Simulation summary

- Ge2As2Te5 [P-3m1], substitutional Al on the Ge site, substituted fraction x = 1/8: rev-vdW-DF2 (remark: doubtful) substitution energy E_sub -0.35 eV
- LiRuGa2 [Fm-3m], substitutional Zn on the Li site, substituted fraction x = 1/8: DFT-PBE substitution energy E_sub 1.15 eV
- InGaSeTe [R3m], substitutional N on the Se site, +1% biaxial strain in the (0001) plane (indexed on the ordered cell), 1 in 7: SevenNet-0+D3(BJ) (machine-learned potential) substitution energy E_sub 1.99 eV
- Ca4InBi [P4mm], substitutional Na on the Ca site (next to 1 Bi, 8 Ca and 4 In), substituted fraction x = 1/16: PET-MAD-S 1.6 (machine-learned potential) substitution energy E_sub 0.71 eV
- ZrSnS4 [P3m1], substitutional Al on the Sn site, substituted fraction x = 1/4: DFT (LDA) (remark: doubtful: it includes the strain energy of another functional's geometry) substitution energy E_sub -0.62 eV
- dhcp Al [P63/mmc], B substituting for Al (site 1 of 2), under +2% of biaxial strain in the (0001) plane, 1 in 36: DFT-PBE (remark: doubtful: it includes the strain energy of another functional's geometry) substitution energy E_sub 1.78 eV
- Ge3Sn3N8 [R-3m], Bi substituting for Sn, 1 in 6: vdW-DF-cx (remark: doubtful: it includes the strain energy of another functional's geometry) substitution energy E_sub 2.91 eV
- Cd2MgS3 [P3m1], substitutional As on the S site (next to 1 Cd and 3 Mg), substituted fraction x = 1/12: DFT-PBEsol substitution energy E_sub 3.14 eV
- Ga2ScN3 [P63mc], Si substituting for N (next to 3 Ga and 1 Sc), 1 in 24: SevenNet-l3i5 (machine-learned potential) substitution energy E_sub 3.60 eV
- zinc-blende Si0.5Ge0.5, substitutional Ga on the Si site, substituted fraction x = 1/16: DFT-PBE (remark: doubtful) substitution energy E_sub 0.13 eV
- TiHfCN [R3m], Ta substituting for Hf, 1 in 7: PET-MAD-S 1.6 (machine-learned potential) substitution energy E_sub 1.11 eV
- Ti2CO [R-3m], substitutional N on the O site, substituted fraction x = 1/7: DFT-PBEsol substitution energy E_sub 1.62 eV
- W4SeTe7 [P3m1], Fe substituting for W (site 2 of 4), 1 in 12: SevenNet-0 (machine-learned potential) (remark: doubtful: it includes the strain energy of another functional's geometry) substitution energy E_sub 0.92 eV
- FeAl (iron monoaluminide) [Pm-3m], substitutional Si on the Al site, substituted fraction x = 1/16: PET-OMat-S (machine-learned potential) substitution energy E_sub -0.62 eV
- ThCr2Si2-type BaRu2As2, substitutional Si on the As site, substituted fraction x = 1/10: DFT-PBEsol (remark: doubtful: it includes the strain energy of another functional's geometry) substitution energy E_sub 0.06 eV
- YSc2InN4 [I4/mmm], substitutional Pb on the Sc site, substituted fraction x = 1/8: DFT-PBEsol substitution energy E_sub 6.28 eV